With HSE06, we obtain for BaIrGeO₆ in No. 149 (remark: not the ground state) an isotropic shear modulus μ (Hill approximation) of 44.37 GPa, an isotropic Young's modulus in the Voigt–Reuss–Hill (VRH) scheme of 116.9 GPa, a C11 of 218.6 GPa, a C12 of 109.0 GPa, a C13 of 57.03 GPa and a C33 of 130.6 GPa. Calculations on Ni₅Al₃ in No. 65 (+3% biaxial strain in (010), no Poisson relaxation) with r2SCAN+rVV10 yield a calculated E_gap of 0.00 eV. Calculations on Mg2NiN2 in C2/m (-1.5% biaxial strain in the (001) plane) with PBEsol yield a wavenumber of the lowest-lying optical phonon at the Brillouin zone centre (negative if imaginary) of 140.9 cm-1. Calculations on Ga₂SeTe₂ in No. 9 with r2SCAN+SOC (remark: doubtful: it includes the strain energy of another functional's geometry) yield a formation energy of -0.49 eV atom⁻¹. Calculations on tungsten trioxide in No. 113 (+1.5% biaxial strain in (001), no Poisson relaxation) with HSE06 (remark: without LO-TO splitting) yield a highest-frequency Γ mode without LO–TO splitting of 1050 cm-1. With HSE06, we obtain for Be₂Zn₃S₄Se in No. 119 (+3.6% [100]/[001] shear strain) a calculated E_gap of 3.82 eV. With PBEsol, we obtain for WMo₂ in No. 2 (biaxially strained by -3% in the (010) plane) a mean density of states in a window of roughly ±0.2 eV centred on EF of 0.576 states/eV per atom, a strain energy per atom of 45.89 meV/atom and a mean biaxial stress (tension positive) of -16.32 GPa. With HSE12, we obtain for Ca₄MgSe₅ in No. 166 a calculated E_gap of 3.34 eV.